Q: What does PBE give for Al substituting for Pb (Al_Pb) in ordered PbHf₀.₅Ti₀.₅O₃ [P4mm] (1 out of 8) (remark: doubtful: the moment doesn't fit the electron count, so bands are partly filled on this k-mesh)?
A: The calculated largest Eg near the Fermi energy is 2.379 eV and the calculated energy separation between the highest filled and lowest empty states is 0.000 eV.

Task: estimate the revPBE result for Co₂Si₂Zr [Fmmm].
Answer: volume per atom 13.8 Å3/atom

Task: estimate the PBE+D3(BJ) result for an ultrathin sheet of GaS [R-3m] (thickness of 3 layers).
Answer: electron affinity χ 3.88 eV

Task: estimate the LAK result for a (101) slab of GeO₂ (thickness ≈ 7 Å, S substituted for the outermost O).
Answer: electron affinity χ 4.99 eV

Q: What does optB86b-vdW give for MnP-type GePd(010) [Pnma] (film thickness 3.5 Å)?
A: The D(E) averaged from about 0.4 eV below to about 0.4 eV above EF is 0.574 states/eV per atom.

Q: What does PBEsol give for a neutral P vacancy (V_P) (site 1 of 2) in hexagonal Fe₂P (periodic cell with 27 atoms) (remark: doubtful)?
A: The D(E) averaged from about 0.4 eV below to about 0.4 eV above EF is 0.914 states/eV per atom and the electron spin polarization in an energy window around EF is -30.37 %.

Task: estimate the PBEsol result for BaSrTi2O6 [I4mm].
Answer: lattice constant a 5.557 Å and cell length c 7.954 Å

Q: What does PBEsol give for GaO₆Sr₂Ta(100) [I4/m] (film thickness 11.1 Å)?
A: The ionization potential is 5.94 eV.

Q: What does optB86b-vdW give for the (010) surface of K4HfCS6 [Imm2] (17.0 Å film) (remark: doubtful: it includes the strain energy of another functional's geometry)?
A: The surface energy σ is 0.33 J m⁻².

Q: What does PBEsol give for the (111) surface of L12 MnPt3 [Pm-3m] (8.9 Å film) (remark: doubtful)?
A: The D(E) averaged from about 0.2 eV below to about 0.2 eV above EF is 0.989 states/eV per atom.

Task: estimate the PET-MAD-S 1.6 (machine-learned potential) result for ordered Al₀.₅Ga₀.₅P [P-4m2].
Answer: volume per atom 20.4 Å3/atom

Q: What does PBEsol give for ordered Sc₀.₇₅In₀.₂₅N(110) [P4/mmm] (film thickness 4.5 Å)?
A: The surface energy σ is 1.17 J m⁻².

Task: estimate the BLYP result for ordered Sn₀.₅Ge₀.₂₅Si₀.₂₅O₂ [P2/m].
Answer: effective mass of electrons 0.25 m0

Q: What does PBE+D4 give for Mg substituting for Tl (next to 3 Te and 1 Tl) in Tl2Ga2Se3Te [P3m1] (25% Mg) (remark: doubtful)?
A: The net μ_spin per cell is 0.227 μB and the maximum local spin moment is 0.077 μB.

Task: estimate the PBE+D3(BJ) result for ordered Zr₀.₅Ti₀.₅Se₁.₅Te₀.₅ [Pm].
Answer: volume per atom 23.5 Å3/atom

Task: estimate the PBEsol result for Bi substituting for Ti (Bi_Ti) (site 1 of 2) in ordered Hf₀.₂₅Ti₀.₇₅N [Cmmm] (1 out of 12).
Answer: substitution energy E_sub 8.49 eV

Task: estimate the revPBE result for NiPt₃Si₄ [Pm].
Answer: D(E) averaged from about 0.4 eV below to about 0.4 eV above EF 0.264 states/eV per atom

Q: What does PBE give for Ba₂H₃NO₆ [P-62m]?
A: The ΔEf is -1.55 eV atom⁻¹.

Q: What does PBE+D3 give for Al₂N₈Si₃Zn₃ [Pm] (remark: doubtful: it includes the strain energy of another functional's geometry)?
A: The ΔEf is -0.85 eV atom⁻¹.

Task: estimate the SevenNet-0 (machine-learned potential) result for As₂BGa(11-20) [R3m] (film thickness 3.7 Å).
Answer: surface energy σ 0.32 J m⁻²

Q: What does r²SCAN+rVV10 give for an ultrathin sheet of Se₂Sn?
A: The electron affinity χ is 5.35 eV.

Q: What does PBEsol give for a (001) slab of GeSiTi (roughly 9 angstroms thick, using the ordered phase's crystallographic axes)?
A: The electron work function is 3.88 eV.

Q: What does r2SCAN give for a neutral Hg vacancy in HgZnS2 [R3m] (28-atom cell) (remark: doubtful: the moment doesn't fit the electron count, so bands are partly filled on this k-mesh)?
A: The net μ_spin per cell is 0.591 μB and the maximum local spin moment is 0.053 μB.

Q: What does PBEsol give for CN₂Ta₃(010) [Cm] (film thickness 8.9 Å)?
A: The D(E) averaged from about 0.2 eV below to about 0.2 eV above EF is 0.461 states/eV per atom.